{"compound": "lead zirconate titanate 50/50 (Pb2ZrTiO6)", "space_group": "R3m", "system": "W_{Pb} center, on the 3a site with 9 O neighbours at a mean 2.77 Å, with the pure elements as reservoirs", "method": "r2SCAN with HSE06 band edges", "remark": "not checked against measurements", "defect formation energy E^f for a mid-gap Fermi level [eV]": -0.17, "favored charge state for the Fermi level at the gap center [e]": 4}
{"compound": "tetragonal ZrO2:Si (P42/nmc, Si at 6.25% of cations)", "system": "clamped to the polar phase's (001) plane at +2% biaxial strain, in its own lowest orientation, one quasi-random Zr30Si2O64 cell", "method": "HSE06 on r2SCAN+rVV10 geometries", "remark": "not checked against measurements; the tetragonal cell is distorted, and is tetragonal only on average", "theoretical band gap (counting any defect levels) [eV]": 5.6}
{"compound": "gas-phase negative ion formation via e⁻ + SO2H2 → HSO2⁻ + H", "method": "CCSD(T)//ωB97X-D3(BJ)", "remark": "not checked against measurements", "thermodynamic threshold energy at 0 K [eV]": 0.43}
{"compound": "a-InGaZnO (In:Ga:Zn = 1:3:2)", "system": "O atom (bonded to 2 Ga and 1 Zn; to 3 Ga and 1 Zn without the defect; 3.34 Å from the defect) at interstitial H (charge -1; as a hydroxyl; nearest metals Ga at 2.3 Å, Zn at 2.6 Å, Ga at 2.7 Å, Zn at 2.9 Å and Zn at 3.3 Å)", "method": "r2SCAN", "remark": "such values missed their lab check; a learned potential made the glass; metals trap two of the electrons, and in HSE06 such forms are almost never as stable as charge +1", "¹⁷O quadrupolar coupling constant C_Q [MHz]": 2.64, "EFG tensor asymmetry": 0.58}
{"compound": "amorphous In-Zn oxide (In:Zn = 2:1)", "system": "O atom (neighbours Zn at 1.92 Å (which has 4 O), Zn at 1.97 Å (4 O), Zn at 2.03 Å (4 O), In at 2.22 Å (6 O); 2.7 Å from the defect) at an O vacancy holding two H (charge 0; as two H on metals; the missing O was bonded to 2 In and 2 Zn; nearest metals In at 2.1 Å, Zn at 2.2 Å, Zn at 2.3 Å, In at 2.3 Å and Zn at 3.3 Å)", "method": "LAK ΔSCF on r2SCAN geometries", "remark": "not checked against measurements; a learned potential made the glass", "O 1s core-level shift (CLS) from the mean O binding energy in the pristine film [eV]": -0.28}
{"compound": "fcc gold", "system": "diffusion of the Cu_{Au}-V_{Au} complex, path: the lowest for long-range travel", "method": "PBEsol", "remark": "a rival form or path lies close; this method missed its lab check", "ΔP_min, lowest principal value of the transition-state elastic dipole tensor less the orientational average of the ground-state one (P > 0 for expansion) [eV]": 1.5, "intermediate principal value of the saddle-point elastic dipole tensor relative to the orientation-averaged ground state (positive = expansive) [eV]": 2.3, "highest principal value of the activation elastic dipole tensor (saddle point minus orientation-averaged ground state, positive for expansion) [eV]": 5.8}
{"compound": "amorphous HfO2 with 6.7 OH per nm²", "system": "O atom (bonded to Mo; accepting an H bond from O) of intact adsorbed MoO2Cl2, coverage 0.84 per nm²", "method": "r2SCAN ΔSCF on r2SCAN+rVV10 geometries", "remark": "its lab check passed, but had no case like this; one small patch, and a learned potential made the glass; less sure, as electrons probably drifted into a level that the hole pulls down", "O 1s BE (vs. E_vac of the adsorbate-free surface, one-point calibration to experiment) [eV]": 535.66, "ΔBE(O 1s) vs. the substrate peak [eV]": 1.31, "O 1s core-level shift from the substrate line (final-state part only) [eV]": -0.37}
{"compound": "scandium trialuminide (Al3Sc)", "space_group": "Pm-3m", "system": "Ti in solid solution, rich limits set by the pure elements or spontaneous vacancies, ignoring other compounds", "method": "RPBE on r2SCAN geometries", "remark": "the same calculation in r2SCAN missed its lab check; this route is in doubt", "equilibrium activation energy Q for diffusion via Al vacancies in the Al-rich limit, measured from its lowest-energy site [eV]": 4.39, "equilibrium Ea for Al-vacancy-assisted diffusion from the ground-state site, Sc-rich [eV]": 1.81}
{"compound": "Si-H bond cleavage in Si(SiH3)(SnH3)(OH)-H (SiGeSn cluster model) by aqueous HF", "system": "3 further explicit waters, etchant at 1 mol/L, associative path", "method": "r2SCAN-D4/SMD//B3LYP-D4", "remark": "this method missed its lab check", "Gibbs energy of activation at 25 °C taken as the largest increase from the reactants or any preceding minimum [kJ mol⁻¹]": 52.3, "common logarithm of the transition-state theory (TST) rate per bond per second in 1 molar etchant at 25 °C": 3.6}
{"compound": "the reaction Ta(CO)4* → Ta(CO)3* + CO* on N-terminated ε-TaN(10-11)", "method": "rev-vdW-DF2", "remark": "this method missed its lab check", "forward barrier Ea,fwd, referenced to the adsorbed reactant [eV]": 0.35}
{"compound": "polar orthorhombic (Pca21) HfO2 with La on 12.5% of the cation sites and compensating vacancies on 3.12% of the O sites", "system": "stress-free, one quasi-random Hf28La4O62 cell, single domain, axis 1 the long one and 3 along the polarization as counted from fluorite", "method": "PBEsol", "remark": "not checked against measurements", "piezoelectric tensor component e33 [C/m2]": -0.27, "piezoelectric tensor component e31 [C/m2]": -0.97, "piezoelectric tensor component e32 [C/m2]": -1.07, "piezoelectric tensor component e15 [C/m2]": -0.02, "piezoelectric tensor component e24 [C/m2]": 0.63}
{"compound": "aqueous cleavage of the Si-O bond of SiF2-O in the ring SiF2O(SiH2O)3 (a cluster model of SiO2) by OH⁻", "system": "3 further explicit waters, etchant at 1 mol/L, associative path", "method": "LC-ωPBE-D3(BJ)/SMD//B3LYP-D4", "remark": "this method missed its lab check", "Gibbs energy of activation at 25 °C taken as the largest increase from the reactants or any preceding minimum [kJ mol⁻¹]": 67.7, "common logarithm of the transition-state theory (TST) rate per bond per second in 1 molar etchant at 25 °C": 0.9}